Zn4B6O12Te (I-43m) by r2SCAN meta-GGA => single-crystal elastic constant C11 288 GPa, single-crystal elastic constant C12 140 GPa, single-crystal elastic constant C44 98.8 GPa
Y2PdZn3Ga4 (P-4m2) by r2SCAN meta-GGA => single-crystal elastic constant C11 135 GPa, single-crystal elastic constant C12 56.0 GPa, single-crystal elastic constant C13 79.4 GPa, single-crystal elastic constant C33 144 GPa, single-crystal elastic constant C44 45.1 GPa, single-crystal elastic constant C66 42.8 GPa
HfGaAl2 (I4/mmm) by r2SCAN meta-GGA => single-crystal elastic constant C11 204 GPa, single-crystal elastic constant C12 109 GPa, single-crystal elastic constant C13 47.1 GPa, single-crystal elastic constant C33 229 GPa, single-crystal elastic constant C44 95.1 GPa, single-crystal elastic constant C66 141 GPa
VO2 (Cc) by r2SCAN+U => single-crystal elastic constant C44 55.5 GPa, single-crystal elastic constant C55 56.8 GPa, single-crystal elastic constant C66 49.6 GPa, single-crystal elastic constant C15 -3.8 GPa, single-crystal elastic constant C25 -20.9 GPa, single-crystal elastic constant C35 21.6 GPa
Ca5As8 (C2/m) by r2SCAN+rVV10 => single-crystal elastic constant C11 96.3 GPa, single-crystal elastic constant C12 25.3 GPa, single-crystal elastic constant C13 29.7 GPa, single-crystal elastic constant C22 99.5 GPa, single-crystal elastic constant C23 28.6 GPa, single-crystal elastic constant C33 90.8 GPa
ScPt2Si2 (C2/m) by r2SCAN meta-GGA => single-crystal elastic constant C44 51.1 GPa, single-crystal elastic constant C55 60.9 GPa, single-crystal elastic constant C66 69.0 GPa, single-crystal elastic constant C15 3.4 GPa, single-crystal elastic constant C25 -10.8 GPa, single-crystal elastic constant C35 3.2 GPa
MgGa (I41/a) by r2SCAN meta-GGA => single-crystal elastic constant C16 -7.1 GPa
CuAu-ordered InGaP2 (P-4m2) by r2SCAN meta-GGA => single-crystal elastic constant C11 142 GPa, single-crystal elastic constant C12 29.1 GPa, single-crystal elastic constant C13 57.1 GPa, single-crystal elastic constant C33 119 GPa, single-crystal elastic constant C44 55.9 GPa, single-crystal elastic constant C66 29.2 GPa
Rb4In2S5 (P-1) by r2SCAN+rVV10 => single-crystal elastic constant C11 28.1 GPa, single-crystal elastic constant C12 16.2 GPa, single-crystal elastic constant C13 15.4 GPa, single-crystal elastic constant C22 38.3 GPa, single-crystal elastic constant C23 14.3 GPa, single-crystal elastic constant C33 43.2 GPa
Ru3GaAl2 (Cmmm) by r2SCAN meta-GGA => single-crystal elastic constant C44 136 GPa, single-crystal elastic constant C55 135 GPa, single-crystal elastic constant C66 87.8 GPa
Nb2MnSi2 (C2/m) by r2SCAN meta-GGA => single-crystal elastic constant C46 1.3 GPa
SrLaIn4 (Imm2) by r2SCAN meta-GGA => single-crystal elastic constant C44 20.4 GPa, single-crystal elastic constant C55 28.8 GPa, single-crystal elastic constant C66 35.8 GPa
BaPrMn2O5 (P4/mmm) by r2SCAN+U => single-crystal elastic constant C11 257 GPa, single-crystal elastic constant C12 138 GPa, single-crystal elastic constant C13 62.0 GPa, single-crystal elastic constant C33 181 GPa, single-crystal elastic constant C44 61.7 GPa, single-crystal elastic constant C66 111 GPa
La8Ge5S (I-4) by r2SCAN meta-GGA => single-crystal elastic constant C16 -4.1 GPa
LiBaAlF6 (P21/c) by r2SCAN meta-GGA => single-crystal elastic constant C44 29.9 GPa, single-crystal elastic constant C55 35.3 GPa, single-crystal elastic constant C66 29.5 GPa, single-crystal elastic constant C15 -0.5 GPa, single-crystal elastic constant C25 3.7 GPa, single-crystal elastic constant C35 -8.7 GPa
MgScAlS4 (Imma) by r2SCAN meta-GGA => single-crystal elastic constant C11 146 GPa, single-crystal elastic constant C12 44.9 GPa, single-crystal elastic constant C13 66.0 GPa, single-crystal elastic constant C22 149 GPa, single-crystal elastic constant C23 62.5 GPa, single-crystal elastic constant C33 125 GPa
CrAsTe (Pca21) by r2SCAN meta-GGA => single-crystal elastic constant C11 163 GPa, single-crystal elastic constant C12 33.6 GPa, single-crystal elastic constant C13 34.1 GPa, single-crystal elastic constant C22 156 GPa, single-crystal elastic constant C23 32.3 GPa, single-crystal elastic constant C33 166 GPa
Sc3Ni2Cu2 (C2/m) by r2SCAN meta-GGA => single-crystal elastic constant C46 6.4 GPa
In2SnSe3 (P21/m) by r2SCAN+rVV10 => single-crystal elastic constant C46 -1.6 GPa
Ba2BiInS5 (Cmc21) by r2SCAN+rVV10 => single-crystal elastic constant C44 21.4 GPa, single-crystal elastic constant C55 36.8 GPa, single-crystal elastic constant C66 26.1 GPa
C4H3N3O4Zn (Pca21) by r2SCAN+rVV10 => single-crystal elastic constant C44 6.3 GPa, single-crystal elastic constant C55 5.0 GPa, single-crystal elastic constant C66 2.0 GPa
BaV2F12 (C2) by r2SCAN+rVV10 => single-crystal elastic constant C44 0.6 GPa, single-crystal elastic constant C55 9.1 GPa, single-crystal elastic constant C66 7.8 GPa, single-crystal elastic constant C15 -1.4 GPa, single-crystal elastic constant C25 -0.3 GPa, single-crystal elastic constant C35 -1.7 GPa
Ta2Rh3Ir3 (Pmmm) by r2SCAN meta-GGA => single-crystal elastic constant C44 236 GPa, single-crystal elastic constant C55 240 GPa, single-crystal elastic constant C66 234 GPa
Ca2PdSi3 (Fmmm) by r2SCAN meta-GGA => single-crystal elastic constant C44 35.2 GPa, single-crystal elastic constant C55 61.2 GPa, single-crystal elastic constant C66 35.7 GPa
La8NiSn2 (C2/m) by r2SCAN meta-GGA => single-crystal elastic constant C11 65.7 GPa, single-crystal elastic constant C12 37.7 GPa, single-crystal elastic constant C13 29.2 GPa, single-crystal elastic constant C22 74.1 GPa, single-crystal elastic constant C23 29.6 GPa, single-crystal elastic constant C33 62.0 GPa
Rb2SrV4O12 (P4/nbm) by r2SCAN meta-GGA => single-crystal elastic constant C11 78.5 GPa, single-crystal elastic constant C12 33.9 GPa, single-crystal elastic constant C13 26.9 GPa, single-crystal elastic constant C33 69.6 GPa, single-crystal elastic constant C44 22.7 GPa, single-crystal elastic constant C66 24.4 GPa
SrCa6Zn2 (C2/m) by r2SCAN meta-GGA => single-crystal elastic constant C44 12.8 GPa, single-crystal elastic constant C55 10.6 GPa, single-crystal elastic constant C66 15.4 GPa, single-crystal elastic constant C15 -1.9 GPa, single-crystal elastic constant C25 -2.0 GPa, single-crystal elastic constant C35 2.5 GPa
Ba2IrAuZn6 (Fm-3m) by r2SCAN meta-GGA => single-crystal elastic constant C11 182 GPa, single-crystal elastic constant C12 10.0 GPa, single-crystal elastic constant C44 10.6 GPa
Sr6CdZr(BO3)6 (R-3) by r2SCAN meta-GGA => single-crystal elastic constant C11 118 GPa, single-crystal elastic constant C12 42.1 GPa, single-crystal elastic constant C13 54.4 GPa, single-crystal elastic constant C33 168 GPa, single-crystal elastic constant C44 46.4 GPa, single-crystal elastic constant C14 -1.8 GPa
K2LiIrF6 (Fm-3m) by r2SCAN meta-GGA => single-crystal elastic constant C11 89.1 GPa, single-crystal elastic constant C12 40.2 GPa, single-crystal elastic constant C44 24.9 GPa
Fe3TiO6 (P1) by r2SCAN+U => single-crystal elastic constant C44 64.9 GPa, single-crystal elastic constant C55 78.4 GPa, single-crystal elastic constant C66 87.5 GPa, single-crystal elastic constant C14 12.0 GPa, single-crystal elastic constant C15 7.9 GPa, single-crystal elastic constant C16 0.1 GPa
Ag2AuZn2 (C2/m) by r2SCAN meta-GGA (remark: elastically unstable) => single-crystal elastic constant C46 16.6 GPa